Simulation summary

## SnCuEr(20-21) slab (P6_3/mmc), terminated by a half-occupied layer of Er, with Sn beneath
DFT-r2SCAN results
scalar surface stress ½ Tr f (positive if tensile): 0.9 N/m

## Bi2CuZr6(10-10) slab (P-62m), Zr-terminated, with Bi beneath
DFT-r2SCAN results
scalar surface stress ½ Tr f (positive if tensile): 0.4 N/m

## ordered W0.5Mo0.5(001) slab (P4/nmm), terminated by a half-occupied layer of Mo, with WMo beneath
DFT-r2SCAN results
scalar surface stress ½ Tr f (positive if tensile): 4.6 N/m

## InAg2Y(110) slab (Fm-3m), InAg2Y-terminated, with InAg2Y beneath
DFT-r2SCAN results
scalar surface stress ½ Tr f (positive if tensile): 1.7 N/m

## HfTe3(100) slab (P2_1/m), Te-terminated, with Hf beneath
r²SCAN+rVV10 results
scalar surface stress ½ Tr f (positive if tensile): -0.1 N/m

## VPd3 (Pm-3m), (110) surface, ending in half a plane of VPd over 2 Pd
DFT-r2SCAN results
scalar surface stress ½ Tr f (positive if tensile): 2.1 N/m

## TiCuGa2 (P4/mmm), (111) surface, ending in TiCuGa2 over TiCuGa2
DFT-r2SCAN results
scalar surface stress ½ Tr f (positive if tensile): 2.1 N/m

## EuSn3 (Pm-3m), (100) surface, ending in half a plane of EuSn over 2 Sn
DFT-r2SCAN results
scalar surface stress ½ Tr f (positive if tensile): 0.5 N/m

## Au2V(011) slab (Immm), terminated by a half-occupied layer of V, with Au beneath
DFT-r2SCAN results
scalar surface stress ½ Tr f (positive if tensile): 0.3 N/m

## Pd2Si(10-10) slab (P-62m), Pd-terminated, with Si beneath
DFT-r2SCAN results
scalar surface stress ½ Tr f (positive if tensile): 0.8 N/m

## alpha-CoV2O6 (C2/m), (001) surface, ending in O over V
r²SCAN+U results
scalar surface stress ½ Tr f (positive if tensile): 3.8 N/m

## Mn4CrV3(110) slab (P4/mmm), Mn4CrV3-terminated, with Mn4CrV3 beneath
DFT-r2SCAN results
scalar surface stress ½ Tr f (positive if tensile): 0.1 N/m

## PtY3(001) slab (Pnma), Pt-terminated, with Y beneath
DFT-r2SCAN results
scalar surface stress ½ Tr f (positive if tensile): -0.4 N/m

## ordered ZnTe0.5S0.5(010) slab (Cm), Zn2TeS-terminated, with Zn2TeS beneath
DFT-r2SCAN results
scalar surface stress ½ Tr f (positive if tensile): 0.2 N/m

## VNbO4(001) slab (C2/m), terminated by 2 O, with V beneath
r²SCAN+U results
scalar surface stress ½ Tr f (positive if tensile): 3.6 N/m

## ScYSrTe4(111) slab (P2/m), Te-terminated, with SrYScTe2 beneath
r²SCAN+rVV10 results
scalar surface stress ½ Tr f (positive if tensile): 0.6 N/m

## PbBiO(AsO4) (C2/m), (11-1) surface, ending in Pb over O
DFT-r2SCAN results
scalar surface stress ½ Tr f (positive if tensile): 1.3 N/m

## Ca2FeRhO6 (P-1), (001) surface, ending in half a plane of Fe over O
DFT-r2SCAN results
scalar surface stress ½ Tr f (positive if tensile): -1.2 N/m

## Bi-IV(001) slab, terminated by a half-occupied layer of Bi, with Bi beneath
r²SCAN+rVV10 results
scalar surface stress ½ Tr f (positive if tensile): 0.3 N/m

## MoZrSi(101) slab (Pnma), ZrSi-terminated, with Zr beneath
DFT-r2SCAN results
scalar surface stress ½ Tr f (positive if tensile): 1.1 N/m

## Ag5YBa2S6(31-1) slab (C2/m), S-terminated, with Ag beneath
DFT-r2SCAN results
scalar surface stress ½ Tr f (positive if tensile): 0.3 N/m

## Pd3Na2O4(011) slab (Immm), terminated by a half-occupied layer of Pd, with O beneath
DFT-r2SCAN results
scalar surface stress ½ Tr f (positive if tensile): 0.7 N/m

## Sr2V2O7 (C2/m), (010) surface, ending in Sr over 2 O
DFT-r2SCAN results
scalar surface stress ½ Tr f (positive if tensile): 0.1 N/m

## double perovskite WCuSr2O6(001) slab, terminated by a half-occupied layer of Sr, with O beneath
DFT-r2SCAN results
scalar surface stress ½ Tr f (positive if tensile): -0.8 N/m

## Co7Nb2(001) slab (Fmmm), terminated by 2 Co, with Nb beneath
DFT-r2SCAN results
scalar surface stress ½ Tr f (positive if tensile): 1.1 N/m

## Fe2SrAs2(103) slab (I4/mmm), Fe-terminated, with As beneath
DFT-r2SCAN results
scalar surface stress ½ Tr f (positive if tensile): 0.7 N/m

## Ba3GeO5(100) slab (I4/mcm), Ba-terminated, with 2 O beneath
DFT-r2SCAN results
scalar surface stress ½ Tr f (positive if tensile): 0.4 N/m

## Laves phase Fe3U2Ge(10-11) slab, terminated by a half-occupied layer of Ge, with UFe beneath
DFT-r2SCAN results
scalar surface stress ½ Tr f (positive if tensile): 1.6 N/m

## cubic diamond (C), (111)-oriented surface, C-terminated, with C beneath
DFT-r2SCAN results
scalar surface stress ½ Tr f (positive if tensile): 0.7 N/m

## PtK2Br4(111) slab (P4/mmm), Br-terminated, with K2PtBr2 beneath
r²SCAN+rVV10 results
scalar surface stress ½ Tr f (positive if tensile): 0.2 N/m

## ZnTe(110) slab (F-43m), ZnTe-terminated, with ZnTe beneath
r²SCAN+rVV10 results
scalar surface stress ½ Tr f (positive if tensile): 0.3 N/m

## PtMg2Si(10-11) slab (P6_3/mmc), Mg-terminated, with MgSi beneath
DFT-r2SCAN results
scalar surface stress ½ Tr f (positive if tensile): 2.0 N/m